Computed values

[DFT-LDA] anatase polymorph of TiO2 with 1 O-site vacancy and substitution of 2 Ti by Dy per 16 formula units, lowest arrangement found, stress-free (remark: the same calculation in r2SCAN+rVV10 missed its lab check; the rutile cell is partly reconstructed; the rutile cell can't hold a distortion that may lower it; the anatase cell is probably only metastable; these methods wrongly put other TiO2 phases below rutile): energy relative to the rutile phase = -20.4 meV per formula unit
[r²SCAN+rVV10] TiO2 (brookite, 2 Te in place of Ti per 8 f.u. cell), one quasi-random cell, stress-free (remark: this method missed its lab check; these methods wrongly put other TiO2 phases below rutile; the brookite cell's phonons weren't tested): energy relative to the rutile phase = -19.3 meV per formula unit
[r²SCAN+rVV10] anatase TiO2 with 2 In for Ti and 2 F for O in 8 formula units, lowest arrangement found, stress-free (remark: this method missed its lab check; these methods wrongly put other TiO2 phases below rutile): energy relative to the rutile phase = 64.7 meV per formula unit
[HSE06 on r²SCAN+rVV10 geometries] TiO2 (brookite, 5 Zr in place of Ti per 8 f.u. cell), one quasi-random cell, stress-free (remark: the same calculation in r2SCAN+rVV10 missed its lab check; these methods wrongly put other TiO2 phases below rutile; the brookite cell's phonons weren't tested): energy relative to the rutile phase = -43.7 meV per formula unit
[DFT-LDA] α-PbO2-type TiO2 with 7 Ge substituted for Ti per 8 formula units, one quasi-random cell, stress-free (remark: the same calculation in r2SCAN+rVV10 missed its lab check; these methods wrongly put other TiO2 phases below rutile; the α-PbO2-type cell's phonons weren't tested): energy relative to the rutile phase = 54.4 meV per formula unit
[r²SCAN+rVV10] anatase polymorph of TiO2 with 1 O-site vacancy and substitution of 1 Ti by Zn per 8 formula units, lowest arrangement found, stress-free (remark: this method missed its lab check; these methods wrongly put other TiO2 phases below rutile): energy relative to the rutile phase = 23.1 meV per formula unit
[DFT-LDA] brookite TiO2 with 2 Al for Ti and 2 Cl for O in 8 formula units, lowest arrangement found, stress-free (remark: the same calculation in r2SCAN+rVV10 missed its lab check; these methods wrongly put other TiO2 phases below rutile; the brookite cell's phonons weren't tested): energy relative to the rutile phase = -61.1 meV per formula unit
[HSE06 on r²SCAN+rVV10 geometries] α-PbO2-type TiO2 supercell (8 formula units) containing 1 Mg_Ti and 2 F_O substitutional defects, lowest arrangement found, stress-free (remark: the same calculation in r2SCAN+rVV10 missed its lab check; these methods wrongly put other TiO2 phases below rutile; the α-PbO2-type cell's phonons weren't tested): energy relative to the rutile phase = 20.4 meV per formula unit
[HSE06 on r²SCAN+rVV10 geometries] α-PbO2-type TiO2 with 2 Ga substituted for Ti and 1 O vacancy per 8 formula units, lowest arrangement found, stress-free (remark: the same calculation in r2SCAN+rVV10 missed its lab check; these methods wrongly put other TiO2 phases below rutile; the α-PbO2-type cell's phonons weren't tested): energy relative to the rutile phase = 32.4 meV per formula unit
[DFT (PBEsol)] α-PbO2-type TiO2 with 2 B substituted for Ti and 1 O vacancy per 8 formula units, lowest arrangement found, stress-free (remark: the same calculation in r2SCAN+rVV10 missed its lab check; the rutile cell is probably only metastable; the α-PbO2-type cell is probably only metastable; the α-PbO2-type cell is partly reconstructed; these methods wrongly put other TiO2 phases below rutile; the α-PbO2-type cell's phonons weren't tested): energy relative to the rutile phase = -59.2 meV per formula unit
[DFT (PBEsol)] anatase TiO2:Ga,Cl (2 Ga replacing Ti, 2 Cl replacing O, 8-formula-unit cell), lowest arrangement found, stress-free (remark: the same calculation in r2SCAN+rVV10 missed its lab check; the anatase cell is probably only metastable; these methods wrongly put other TiO2 phases below rutile): energy relative to the rutile phase = -36.0 meV per formula unit
[HSE06 on r²SCAN+rVV10 geometries] anatase polymorph of TiO2 with 1 O-site vacancy and substitution of 2 Ti by Al per 12 formula units, lowest arrangement found, stress-free (remark: the same calculation in r2SCAN+rVV10 missed its lab check; these methods wrongly put other TiO2 phases below rutile): energy relative to the rutile phase = -109.6 meV per formula unit